O5V2 (#9), neutral H at an interstitial site, in the vanadium-rich limit, using a cell of 28 atoms by hybrid DFT (HSE06) (remark: doubtful: it includes the strain energy of another functional's geometry) -> formation enthalpy -0.84 eV
Nb13W3 (Amm2), neutral Nb vacancy (site 6 of 7), 32-atom cell, Nb-rich by DFT-PBEsol -> formation enthalpy 3.15 eV
β-Hg (#139), neutral He at an interstitial site, 32-atom supercell, elemental reference states by DFT (r2SCAN) (remark: doubtful) -> formation enthalpy 0.48 eV
CuO8P2Sr2 (#12), neutral O vacancy (site 1 of 3), 26-atom supercell, elemental reference states by DFT-PBEsol (remark: not the ground state) -> formation enthalpy 4.48 eV
Nb2Ti3 (#139), neutral Ti vacancy (next to 5 Nb and 5 Ti), in the niobium-rich limit, using a cell of 25 atoms by DFT-PBEsol -> formation enthalpy 1.69 eV
ordered ScSe0.25S0.75 (#194), neutral Sc vacancy (next to 3 S and 3 Se), 48-atom supercell, elemental reference states by DFT (r2SCAN) -> formation enthalpy 1.33 eV
In3MgRh4 (#139), neutral In-on-Mg antisite, 32-atom supercell, elemental reference states by MACE-MPA-0 (machine-learned potential) -> formation enthalpy 0.43 eV
ordered GaP0.25As0.75 (#8), neutral As-on-Ga antisite (site 1 of 8), 32-atom supercell, elemental reference states by DFT (r2SCAN) -> formation enthalpy 2.57 eV
FrMnSb (#129), neutral interstitial Fr, 24-atom supercell, elemental reference states by DFT-PBEsol -> formation enthalpy 2.97 eV
BH3Na (#2), neutral B vacancy, 60-atom supercell, elemental reference states by hybrid DFT (HSE06) -> formation enthalpy 2.73 eV
Hf2Se10Sn2Zr (#164), neutral Zr-on-Sn antisite, 45-atom supercell, elemental reference states by HSE06+D3(BJ) (remark: doubtful: it includes the strain energy of another functional's geometry) -> formation enthalpy -2.63 eV
GePb4Te5 (#12), neutral Pb vacancy (site 2 of 2), 30-atom supercell, elemental reference states by PET-MAD-S 1.6 (machine-learned potential) -> formation enthalpy 0.83 eV
O8ScSi2Ta (#82), neutral O vacancy (site 2 of 2), 24-atom supercell, elemental reference states by MACE-MPA-0 (machine-learned potential) -> formation enthalpy 5.76 eV
Mg5Pd (#157), neutral Mg vacancy (next to 10 Mg and 2 Pd), in the magnesium-rich limit, using a cell of 72 atoms by DFT (r2SCAN) -> formation enthalpy 0.90 eV
C3FeSc3 (#63), neutral Fe vacancy, 28-atom supercell, elemental reference states by SevenNet-l3i5 (machine-learned potential) -> formation enthalpy 4.77 eV
ordered CoGe0.375Si0.625 (#146), neutral B at an interstitial site, 64-atom supercell, elemental reference states by r2SCAN+rVV10 -> formation enthalpy 2.63 eV
Cu4NiPt3 (#38), neutral Pt-on-Cu antisite (next to 7 Cu and 5 Pt), 32-atom supercell, elemental reference states by DFT-PBEsol -> formation enthalpy 0.26 eV
MoS8Sn2W (#156), neutral S-on-Sn antisite (site 1 of 2), 36-atom supercell, elemental reference states by optB88-vdW (remark: doubtful: it includes the strain energy of another functional's geometry) -> formation enthalpy 0.44 eV
Al2AsBi (#122), neutral Al vacancy, 32-atom supercell, elemental reference states by hybrid DFT (HSE06) (remark: doubtful: it includes the strain energy of another functional's geometry) -> formation enthalpy 3.08 eV
Y2Sc2GaN5 (R-3m), neutral Y vacancy, 30-atom cell, from the pure elements by DFT (LDA) (remark: doubtful: it includes the strain energy of another functional's geometry) -> formation enthalpy 9.18 eV
AuTi (#123), neutral H at an interstitial site, in the gold-rich limit, using a cell of 32 atoms by DFT (r2SCAN) -> formation enthalpy -0.15 eV
Ba2NiO6U (#225), neutral U vacancy, 40-atom supercell, elemental reference states by DFT (r2SCAN) (remark: doubtful) -> formation enthalpy 15.76 eV
AuTi2V (#131), neutral vanadium-on-Ti antisite, 32-atom supercell, elemental reference states by DFT (r2SCAN) -> formation enthalpy 0.38 eV
Al2GaIn3P6 (#8), neutral P vacancy (site 5 of 6), 36-atom supercell, elemental reference states by hybrid DFT (HSE06) (remark: doubtful: it includes the strain energy of another functional's geometry) -> formation enthalpy 3.20 eV
Ag3Al4AuSr2 (#115), neutral Al vacancy (site 1 of 3), 30-atom supercell, elemental reference states by DFT (r2SCAN) -> formation enthalpy 1.21 eV
VNbO4 (Pmma), neutral V interstitial, 24-atom cell, from the pure elements by hybrid DFT (HSE06) (remark: doubtful: it includes the strain energy of another functional's geometry) -> formation enthalpy 0.83 eV
Sc2RhGa8 (Cmmm), neutral Ga vacancy (site 3 of 3), 33-atom cell, from the pure elements by r2SCAN-L (remark: doubtful: it includes the strain energy of another functional's geometry) -> formation enthalpy 0.97 eV
Ge2RuZr2 (#127), neutral Ru vacancy, 30-atom supercell, elemental reference states by DFT-PBEsol -> formation enthalpy 2.22 eV
Al3Ta2Zn3 (#47), neutral Zn-on-Al antisite (site 2 of 3), 32-atom supercell, elemental reference states by DFT (r2SCAN) -> formation enthalpy -0.04 eV
LiRbSe2Zn (#119), neutral Zn-on-Li antisite, 25-atom supercell, elemental reference states by hybrid DFT (HSE06) (remark: doubtful: it includes the strain energy of another functional's geometry) -> formation enthalpy 3.10 eV
As2Ga7P4Sb (#8), neutral P vacancy (site 2 of 4), 42-atom supercell, elemental reference states by DFT (r2SCAN) -> formation enthalpy 2.32 eV
Sn3PS4F3 (R3), neutral S vacancy (site 2 of 2), 33-atom cell, from the pure elements by BEEF-vdW (remark: doubtful: it includes the strain energy of another functional's geometry) -> formation enthalpy 0.79 eV